Q: What does PET-OMat-S+D3(BJ) (machine-learned potential) give for TiPbCl<sub>3</sub>I<sub>3</sub> [P3] (remark: without LO-TO splitting)?
A: The highest optical phonon frequency at Γ is 326 cm^-1.

Q: What does DFT-LDA give for CrCS [Pmn2<sub>1</sub>] (remark: without LO-TO splitting)?
A: The highest optical phonon frequency at Γ is 852 cm^-1.

Q: What does PET-OMat-S+D3(BJ) (machine-learned potential) give for BiSbSe3 [R3m] (remark: without LO-TO splitting)?
A: The highest optical phonon frequency at Γ is 196 cm^-1.

Q: What does PET-OMat-S (machine-learned potential) give for TaAsP [C2/m] (remark: without LO-TO splitting)?
A: The highest optical phonon frequency at Γ is 334 cm^-1.

Q: What does PET-MAD-S 1.6 (machine-learned potential) give for Pt<sub>4</sub>Pd<sub>2</sub>Ge<sub>3</sub> [Amm2] (remark: without LO-TO splitting)?
A: The highest optical phonon frequency at Γ is 251 cm^-1.

Q: What does MACE-MPA-0 (machine-learned potential) give for InAgGe<sub>2</sub>O<sub>6</sub> [R-3] (remark: without LO-TO splitting)?
A: The highest optical phonon frequency at Γ is 556 cm^-1.

Task: estimate the GGA-PBEsol result for Tl2BiSbSe4 [C2/m] (remark: without LO-TO splitting).
Answer: highest optical phonon frequency at Γ 150 cm^-1

Q: What does GGA-PBEsol give for TeSe<sub>5</sub> [C2] (remark: without LO-TO splitting)?
A: The highest optical phonon frequency at Γ is 205 cm^-1.

Task: estimate the PET-MAD-S 1.6 (machine-learned potential) result for ordered TiSi<sub>0.5</sub>Ge<sub>0.5</sub> [C2/m] (remark: without LO-TO splitting).
Answer: highest optical phonon frequency at Γ 367 cm^-1

Task: estimate the MACE-MPA-0 (machine-learned potential) result for InGa2Al2Sb5 [R3m] (remark: without LO-TO splitting).
Answer: highest optical phonon frequency at Γ 289 cm^-1

Task: estimate the DFT-LDA result for Ag<sub>2</sub>Mg [Immm] (remark: without LO-TO splitting).
Answer: highest optical phonon frequency at Γ 238 cm^-1

Task: estimate the SevenNet-0 (machine-learned potential) result for In2PSb [R3m] (remark: without LO-TO splitting).
Answer: highest optical phonon frequency at Γ 279 cm^-1